DFT results

- t-phase HfO2 (P42/nmc) with 9.38% Ca (cation-site basis) and 4.69% compensating O vacancies (O-site basis), stress-free, one quasi-random Hf29Ca3O61 cell: HSE06 on r2SCAN+rVV10 geometries (remark: not checked against measurements; the tetragonal cell is distorted, and is tetragonal only on average; nearer to cubic than to tetragonal) computed E_g (counting any defect levels) 5.73 eV
- w-Al0.67Sc0.33N with 6.25% Hf and 2.08% compensating vacancies on the cation sublattice, stress-free, one quasi-random Al28Sc16Hf3N48 cell: HSE06 on r2SCAN+rVV10 geometries (remark: this method missed its lab check) computed E_g (counting any defect levels) 3.68 eV
- La-doped rutile TiO2 with 2 La replacing Ti and 1 O vacancy per 12 formula units, lowest arrangement found, stress-free, space group P1: DD-PBE0 on r2SCAN+rVV10 geometries (remark: not checked against measurements; the rutile cell is probably only metastable; the rutile cell is partly reconstructed; the rutile cell can't hold a distortion that may lower it) computed E_g 3.87 eV
- Gd-substituted polar orthorhombic Hf0.5Zr0.5O2 with Gd on 12.5% of cation sites and 3.12% of the O sites vacant to compensate it, (001) film at 0% biaxial strain, one quasi-random Hf14Zr14Gd4O62 cell: HSE06 on r2SCAN+rVV10 geometries (remark: not checked against measurements; 4f levels left out) computed E_g (counting any defect levels) 5.29 eV
- HfO2 in the tetragonal P42/nmc phase with 3.12% cerium substitution on the cation sublattice, stress-free, one quasi-random Hf31CeO64 cell: r2SCAN+rVV10 (remark: not checked against measurements) computed E_g (counting any defect levels) 2.80 eV
- HfO2:Ta,N (Pbcn, Ta cation fraction 12.5%, N anion fraction 6.25%), stress-free, one quasi-random Hf28Ta4O60N4 cell: HSE06 on r2SCAN+rVV10 geometries (remark: not checked against measurements) computed E_g (counting any defect levels) 4.97 eV
- vacancy-compensated P21/c ZrO2 with 6.25 cation% Y and 1.56% of the O sites empty (dopants filling adjacent cation layers in sequence, layer normal along c of the polar phase), stress-free, Zr30Y2O63 cell: r2SCAN+rVV10 (remark: not checked against measurements) computed E_g (counting any defect levels) 4.01 eV
- Y-doped layered hexagonal GaN (8.33% of cation sites, layers held flat), clamped to the wurtzite phase's (0001) plane at -2% biaxial strain, one quasi-random Ga44Y4N48 cell: r²SCAN (remark: the same calculation in HSE06 missed its lab check) computed E_g (counting any defect levels) 2.16 eV